Computed values

amorphous oxide of In and Zn in the atomic ratio 1:1, O atom (bonded to 4 In; 3.08 Å from the defect) at interstitial H (charge -1; as H on metal; nearest metals In at 2.0 Å, In at 2.0 Å, Zn at 2.8 Å, In at 2.9 Å and In at 3.8 Å) / r2SCAN (remark: such values missed their lab check; a learned potential made the glass; usually not the lowest form at this charge) / quadrupole coupling C_Q of ¹⁷O 1.14 MHz / field-gradient asymmetry η 0.61
amorphous multicomponent oxide with In, Ga and Zn cations in a mole ratio of 5:1:3, O atom (bonded to 3 In and 1 Zn at 1.95 to 2.29 Å), sample 1, generated by quenching, no defect introduced / LAK on r²SCAN geometries (remark: such values missed their lab check; a learned potential made the glass) / quadrupole coupling C_Q of ¹⁷O -2.06 MHz
amorphous multicomponent oxide with In, Ga and Zn cations in a mole ratio of 1:3:2, O atom (bonded to 2 In and 1 Ga at 1.88 to 2.18 Å), sample 3, generated by quenching, no defect introduced / r2SCAN (remark: such values missed their lab check; a learned potential made the glass) / quadrupole coupling C_Q of ¹⁷O 4.68 MHz / field-gradient asymmetry η 0.27
low-density amorphous InGaZnO4 (5.24 g/cm³), O atom (bonded to 1 In and 2 Ga; 3.10 Å from the defect) at an O vacancy (charge 0; the missing O was bonded to 2 Ga and 1 Zn; nearest metals Ga at 1.5 Å, Ga at 1.6 Å, Zn at 1.9 Å, Zn at 3.1 Å and Ga at 3.7 Å) / r2SCAN (remark: such values missed their lab check; a learned potential made the glass) / quadrupole coupling C_Q of ¹⁷O 5.92 MHz / field-gradient asymmetry η 0.40
amorphous multicomponent oxide with In, Ga and Zn cations in a mole ratio of 1:2:1, O atom (bonded to 2 Ga and 1 Zn at 1.82 to 2.02 Å), sample 3, generated by quenching, no defect introduced / r²SCAN with semicore states (remark: such values missed their lab check; a learned potential made the glass) / quadrupole coupling C_Q of ¹⁷O 4.86 MHz
amorphous In-Ga-Zn oxide (In:Ga:Zn = 2:1:1), O atom (bonded to 2 In and 2 Ga; to 2 In and 1 Ga without the defect; 2.19 Å from the defect) at an O vacancy holding two H (charge +2; as one H on metal and a hydroxyl; the missing O was bonded to 2 Ga and 1 Zn; nearest metals Ga at 1.8 Å, Ga at 1.9 Å, Zn at 2.1 Å, Ga at 2.5 Å and Ga at 3.7 Å) / r2SCAN (remark: such values missed their lab check; a learned potential made the glass) / quadrupole coupling C_Q of ¹⁷O 2.92 MHz / field-gradient asymmetry η 0.83
amorphous In-Zn oxide (In:Zn = 1:3), O atom (bonded to 2 In and 2 Zn; 3.45 Å from the defect) at interstitial H (charge -1; as a hydroxyl; nearest metals Zn at 2.2 Å, In at 2.4 Å, Zn at 2.5 Å, In at 2.6 Å and Zn at 2.6 Å) / r2SCAN (remark: such values missed their lab check; a learned potential made the glass; it may ionize in a larger cell; metals trap two of the electrons, and in HSE06 such forms are almost never as stable as charge +1; includes a lasting rearrangement of the glass; the sign means little, as η is near 1) / quadrupole coupling C_Q of ¹⁷O -3.05 MHz / field-gradient asymmetry η 0.94
amorphous multicomponent oxide with In, Ga and Zn cations in a mole ratio of 1:1:2, O atom (bonded to 1 Ga and 2 Zn; 3.18 Å from the defect) at an O vacancy (charge 0; the missing O was bonded to 1 In, 1 Ga and 2 Zn; nearest metals Zn at 1.6 Å, In at 1.9 Å, Zn at 2.3 Å, Ga at 2.5 Å and Zn at 3.2 Å) / LAK on r²SCAN geometries (remark: such values missed their lab check; a learned potential made the glass; it may ionize in a larger cell; includes a lasting rearrangement of the glass) / quadrupole coupling C_Q of ¹⁷O 5.58 MHz
amorphous multicomponent oxide with In, Ga and Zn cations in a mole ratio of 1:3:6, O atom (bonded to 1 In and 2 Ga at 1.82 to 2.13 Å), sample 4, generated by quenching, no defect introduced / r²SCAN with semicore states (remark: such values missed their lab check; a learned potential made the glass) / quadrupole coupling C_Q of ¹⁷O 4.79 MHz
amorphous oxide of Ga and Zn in the atomic ratio 5:1, O atom (bonded to 3 Ga at 1.81 to 1.95 Å), sample 2, generated by quenching, no defect introduced / r2SCAN (remark: such values missed their lab check; a learned potential made the glass) / quadrupole coupling C_Q of ¹⁷O 4.10 MHz / field-gradient asymmetry η 0.75
amorphous oxide of In and Ga in the atomic ratio 1:2, O atom (bonded to 3 Ga; 2.87 Å from the defect) (the lower in coupling of 2 such) at an O vacancy (charge 0; the missing O was bonded to 2 In and 1 Ga; nearest metals Ga at 1.6 Å, In at 1.9 Å, In at 2.4 Å, Ga at 3.0 Å and Ga at 3.4 Å) / LAK on r²SCAN geometries (remark: such values missed their lab check; a learned potential made the glass) / quadrupole coupling C_Q of ¹⁷O 5.95 MHz
amorphous multicomponent oxide with In, Ga and Zn cations in a mole ratio of 2:1:3, O atom (bonded to 1 In, 1 Ga and 1 Zn; 2.55 Å from the defect) at an O vacancy (charge 0; the missing O was bonded to 1 In, 2 Ga and 1 Zn; nearest metals Ga at 1.5 Å, In at 1.9 Å, Zn at 2.0 Å, Ga at 2.4 Å and In at 3.2 Å) / LAK on r²SCAN geometries (remark: such values missed their lab check; a learned potential made the glass; the sign means little, as η is near 1) / quadrupole coupling C_Q of ¹⁷O 4.16 MHz